First-principles data

Compound; Case; Theory; Remark; log10 uptake-rate ratio, W(110) over Si3N4, at 400 °C (lower bound); log10 uptake-rate ratio, W(110) over Si3N4, at 550 °C (lower bound); Upper limit of log10 of the uptake rate on W(110) over that on Si3N4 at 400 °C; Upper limit of log10 of the uptake rate on W(110) over that on Si3N4 at 550 °C
uncovered W(110) vs. NH2/NH-terminated amorphous Si3N4 (4.3 and 4.3 per nm² respectively); "initial uptake of MoCl5 after the inhibitor iodoethane (100 Pa; a full layer wherever it stays), gas-phase precursor at a pressure of 10 Pa"; transition-state theory on optB88-vdW//r2SCAN+rVV10 (no better than guessing on published processes); "r2SCAN+rVV10 missed its lab check on sticking probabilities; first steps on ideal surfaces, not a film's selectivity; one patch of a glass that a learned potential made; the limits are for a further step that takes 1 s or no time; the slab has a lower form; this approach missed its lab check on selectivity; uptake on Si3N4 may be too high; uptake on W(110) is rough"; -3.5; -5.9; 0.0; 0.4